DFT (r2SCAN) run on InMgPdSc [F-43m] finished: 5p orbital population per In atom (occupied states) = 3.1, mean energy of the filled indium 5p states measured from the Fermi level = -2.63 eV
DFT (r2SCAN) run on Au11CaIn [C2/m] finished: 5d orbital population per Au atom (occupied states) = 9.8, mean energy of the filled gold 5d states measured from the Fermi level = -4.39 eV, 5s orbital population per In atom (occupied states) = 1.3, mean energy of the filled indium 5s states measured from the Fermi level = -6.75 eV, 5p orbital population per In atom (occupied states) = 2.6, mean energy of the filled indium 5p states measured from the Fermi level = -4.17 eV
DFT (r2SCAN) run on potassium neodymium tungstate [C2/m] finished: 2p orbital population per O atom (occupied states) = 4.8, centre of gravity of the occupied O 2p states with respect to the top of the valence band = -2.07 eV
r2SCAN+rVV10 run on At4TeTl2 [I4/mmm] finished: 6s orbital population per Tl atom (occupied states) = 2.0, centre of gravity of the occupied Tl 6s states with respect to the top of the valence band = -4.87 eV, 6p orbital population per Tl atom (occupied states) = 1.0, 5s orbital population per Te atom (occupied states) = 2.0, centre of gravity of the occupied Te 5s states with respect to the top of the valence band = -10.70 eV, 5p orbital population per Te atom (occupied states) = 3.9
DFT (r2SCAN) run on P3Sc7 [P63mc] finished: 3d orbital population per Sc atom (occupied states) = 1.9, mean energy of the filled scandium 3d states measured from the Fermi level = -1.64 eV, 3p orbital population per P atom (occupied states) = 4.1, mean energy of the filled phosphorus 3p states measured from the Fermi level = -3.83 eV
DFT (r2SCAN) run on PPt5Sn [P4/mmm] finished: 3p orbital population per P atom (occupied states) = 3.5, mean energy of the filled phosphorus 3p states measured from the Fermi level = -6.80 eV
DFT (r2SCAN) run on Y2Nb4In3C3 [C2/c] finished: 4d orbital population per Y atom (occupied states) = 2.0, 4d orbital population per Nb atom (occupied states) = 4.0, mean energy of the filled niobium 4d states measured from the Fermi level = -2.93 eV, 5s orbital population per In atom (occupied states) = 1.0, mean energy of the filled indium 5s states measured from the Fermi level = -6.31 eV, 5p orbital population per In atom (occupied states) = 2.3
DFT (r2SCAN) run on La4Ni2Pd5 [P2/m] finished: 5d orbital population per La atom (occupied states) = 2.1, mean energy of the filled lanthanum 5d states measured from the Fermi level = -2.48 eV, 4f orbital population per La atom (occupied states) = 0.2, mean energy of the filled lanthanum 4f states measured from the Fermi level = -2.18 eV, 3d orbital population per Ni atom (occupied states) = 8.9, mean energy of the filled nickel 3d states measured from the Fermi level = -1.59 eV
DFT (r2SCAN) run on BrLi5O6 [C2/m] finished: 4p orbital population per Br atom (occupied states) = 1.7, centre of gravity of the occupied Br 4p states with respect to the top of the valence band = -7.05 eV, 2p orbital population per O atom (occupied states) = 5.0, centre of gravity of the occupied O 2p states with respect to the top of the valence band = -2.07 eV
r2SCAN+rVV10 run on AgSe4Tl2V [Fddd] finished: 6s orbital population per Tl atom (occupied states) = 1.9, centre of gravity of the occupied Tl 6s states with respect to the top of the valence band = -4.41 eV, 6p orbital population per Tl atom (occupied states) = 1.0, 4d orbital population per Ag atom (occupied states) = 9.7, centre of gravity of the occupied Ag 4d states with respect to the top of the valence band = -3.88 eV, 3d orbital population per V atom (occupied states) = 3.8
r2SCAN+U run on BaBr6KPu [P42nm] finished: 3p orbital population per K atom (occupied states) = 6.0, centre of gravity of the occupied K 3p states with respect to the top of the valence band = -12.53 eV, 5p orbital population per Ba atom (occupied states) = 6.0, centre of gravity of the occupied Ba 5p states with respect to the top of the valence band = -12.02 eV, 6d orbital population per Pu atom (occupied states) = 1.8, 5f orbital population per Pu atom (occupied states) = 5.2
DFT (r2SCAN) run on IrNi3 [I4/mmm] finished: 3d orbital population per Ni atom (occupied states) = 8.8, mean energy of the filled nickel 3d states measured from the Fermi level = -2.28 eV, 5d orbital population per Ir atom (occupied states) = 8.1, mean energy of the filled iridium 5d states measured from the Fermi level = -3.45 eV